Simulation summary

According to PBE, Nb₃CN₂ (#12) ((001)-plane biaxial strain: -2.25%) has a volume of 10.8 Å³/atom.